DFT results

Calculations on Y2In3N5 [R-3m] with AM05 (remark: doubtful) yield an orientationally averaged effective hole mass (harmonic average) of 0.693 m_0.
With DFT-PBEsol, we obtain for CdZnSSe [No. 25] (at p = 1.5 GPa) a lowest optical-branch frequency at the BZ center (negative for an imaginary mode) of 55.99 cm-1.
Calculations on vanadium chloride (VCl3) [No. 148] (ε_biax = +1.5% in the (0001) plane, all other strains zero) with rVV10 (remark: not the ground state) yield a max. atomic spin moment ms of 1.667 μB, an energy relative to the unstrained structure of 2.055 meV per atom and an avg. in-plane stress (+ = tension) of 0.930 GPa.
Calculations on AgH4YO4 [P2/m] (on the lattice of AgH4BiO4) with PBE+D3(BJ) yield a mean NN distance of 1.258 Å and a ⟨dNN⟩ (Y site, 6-fold coordination) of 2.297 Å.
With BLYP, we obtain for rock-salt HfN [Fm-3m] a computed energy gap of 0.0 eV. Measurements on HfN (Fm-3m) find a band gap of 0 eV (a metal, no gap).
Calculations on Al6Ga2P7N [Cm] (+1.5% shear strain between [001] and [010]) with PET-OMat-S+D3(BJ) (machine-learned potential) yield an energy relative to the unstrained structure of 0.542 meV per atom and a shear stress of 0.612 GPa.
Calculations on cesium ruthenium oxide (CsRu2O6) [No. 227] with DFT-PBEsol (remark: doubtful) yield a formation energy per atom of -1.2 eV atom⁻¹.
Calculations on Hf4Ti2CN5 [No. 164] with TPSS yield an average DOS within approximately ±0.4 eV of the Fermi level of 0.286 states/eV per atom.
Calculations on CdHgTe2 [R3m] (+3% uniaxial strain along [0001]) with DFT-PBE yield an energy relative to the unstrained structure of 4.745 meV per atom and a σ (uniaxial, tension positive) of 1.386 GPa.
Calculations on intermetallic RuNiAg [No. 42] with DFT-PBE yield a formation energy per atom of 0.4 eV atom⁻¹.
With DFT (LDA), we obtain for rhombohedral Sb2Se3 a c44 of 36.36 GPa and a ν (Hill average) of 0.241.
With DFT-PBE, we obtain for NbSiC2 [No. 156] (-1.2% equibiaxial strain in (11-20)) an average DOS within approximately ±0.2 eV of the Fermi level of 0.234 states/eV per atom, an energy relative to the unstrained structure of 4.442 meV per atom and an avg. in-plane stress (+ = tension) of -4.856 GPa.